lead aluminate (010) surface [Ama2, No. 40], top layer Pb, then 2 O, from the bulk band edges by hybrid DFT (HSE06) => ionization potential (IP) 6.66 eV
BiMnO₅As (100) surface [P1̄, No. 2], top layer BiO, then O, from the bulk band edges by hybrid DFT (HSE06) => electron affinity 1.99 eV
magnesium oxide (210) surface, top layer MgO, then MgO, from the bulk band edges by hybrid DFT (HSE06) => electron affinity -0.30 eV; vs experiment: MgO (Fm-3m): electron affinity 1 eV
magnesium metagermanate [Pbca, No. 61], vacant magnesium site, multiplicity 8, Wyckoff letter c, fractional position 0.16, 0.12, 0.51 by r2SCAN with HSE06 band edges (remark: further charges may be stable) => transition level (0/2+) above Ev 0.79 eV, transition level (0/2+) below Ec 4.20 eV, double acceptor level (2-/-) above Ev 2.46 eV, double acceptor level (2-/-) below Ec 2.54 eV
CdN₄H₁₂B₆O₁₀ (010) surface [Fdd2, No. 43], top layer H, then 2 H, N, H, H and N, from the bulk band edges by r2SCAN+rVV10 => ionization potential (IP) 3.73 eV
C₆H₂PO₂F₅ [P2₁, No. 4], vacant oxygen site, Wyckoff position 2a (0.26, 0.17, 0.03) by hybrid DFT (HSE06) => donor level (0/+) above Ev 0.51 eV, donor level (0/+) below Ec 4.53 eV
ReCaSr₂O₆ (101̄) surface [P2₁/c, No. 14], top layer O, then O and O by DFT (r2SCAN) => outward relaxation of surface O atoms relative to the slab center -0.33 Å
Al₈Sr₁₄Ge₃ (101̄1) surface [R3̄, No. 148], top layer half a layer of Sr, then Al by DFT (r2SCAN) => work function Φ 2.82 eV
AlMg₂AgTe₄ [I4̄2m, No. 121], magnesium on the silver site by hybrid DFT (HSE06) (remark: further charges may be stable) => donor level (0/+) above Ev 2.64 eV, donor level (0/+) below Ec 0.04 eV
aluminum nitride, nitrogen on the aluminum site, under the most favorable growth conditions for the defect by r2SCAN with HSE06 band edges (remark: further charges may be stable) => ΔEf(q = +2) with the Fermi energy at the VBM 5.66 eV, ΔEf(q = +1) with the Fermi energy at the VBM 6.94 eV, ΔEf(q = 0) with the Fermi energy at the VBM 9.43 eV, ΔEf(q = -1) with the Fermi energy at the VBM 12.21 eV, ΔEf(q = -2) with the Fermi energy at the VBM 16.07 eV, ΔEf(q = -3) with the Fermi energy at the VBM 19.76 eV
WS2 [P63/mmc], Ar migration by the interstitial mechanism, bulk 2H, charge 0 by DFT (r2SCAN) (remark: r2SCAN's barrier changed by -0.38 eV from the smaller supercell to the larger, so it may not be converged in the cell's size) => migration barrier in the (0 0 1) plane 1.58 eV
nowackiite (Zn₃Cu₆As₄S₁₂), selenium on the arsenic site, 9b lattice site, (x, y, z) = (0.16, 0.12, 1.0), growth limit where this defect forms most easily by r2SCAN with HSE06 band edges (remark: further charges may be stable) => ΔEf(q = +1) with the Fermi energy at the VBM 1.18 eV, ΔEf(q = 0) with the Fermi energy at the VBM 1.54 eV, ΔEf(q = -1) with the Fermi energy at the VBM 2.30 eV, ΔEf(q = -2) with the Fermi energy at the VBM 3.68 eV, ΔEf(q = -3) with the Fermi energy at the VBM 4.99 eV
omega-hafnium (101̄0) surface, top layer Hf, then Hf by DFT (r2SCAN) => outward relaxation of surface Hf atoms relative to the slab center -0.04 Å
IrSb [P6₃/mmc, No. 194], neutral vacant iridium site, Ir-rich chemical potentials by DFT (r2SCAN) => formation enthalpy -0.22 eV
Ti₂Sr₃O₅F₄ (101) surface [I4/mmm, No. 139], top layer F, then TiO, from the bulk band edges by DFT (r2SCAN) => ionization potential (IP) 6.68 eV
Al₉Fe₂Ba (101̄0) surface [P6/mmm, No. 191], top layer 2 Al, then Fe by DFT (r2SCAN) => work function Φ 4.20 eV